{"compound": "Ag2InBS4", "space_group": "I-4", "system": "+3% biaxial strain in the (001) plane", "method": "r2SCAN+D3(BJ)", "remark": "without LO-TO splitting", "highest-frequency Γ mode without LO–TO splitting [cm^-1]": 602}
{"compound": "InGaSe2", "space_group": "P3m1", "system": "under 1.5 GPa", "method": "PET-MAD-S 1.6+D3(BJ) (machine-learned potential)", "remark": "without LO-TO splitting", "highest-frequency Γ mode without LO–TO splitting [cm^-1]": 274}
{"compound": "CuAu-type NbIr", "method": "HSE06", "remark": "without LO-TO splitting", "highest-frequency Γ mode without LO–TO splitting [cm^-1]": 210}
{"compound": "MnCo2Al", "space_group": "Fm-3m", "method": "HISS", "remark": "doubtful; without LO-TO splitting", "highest-frequency Γ mode without LO–TO splitting [cm^-1]": 286}
{"compound": "Al3BP3As", "space_group": "Pmm2", "system": "+1.5% (001) biaxial strain", "method": "PBEsol", "remark": "without LO-TO splitting", "highest-frequency Γ mode without LO–TO splitting [cm^-1]": 628}
{"compound": "MgCdZnSe3", "space_group": "R3m", "method": "HSE06", "remark": "without LO-TO splitting", "highest-frequency Γ mode without LO–TO splitting [cm^-1]": 294}
{"compound": "Hf6PtAl2", "space_group": "P-62m", "system": "-3% (11-20) biaxial strain", "method": "PBEsol", "remark": "without LO-TO splitting", "highest-frequency Γ mode without LO–TO splitting [cm^-1]": 337}
{"compound": "ScGaCO", "space_group": "R-3m", "method": "PBEsol", "remark": "without LO-TO splitting", "highest-frequency Γ mode without LO–TO splitting [cm^-1]": 645}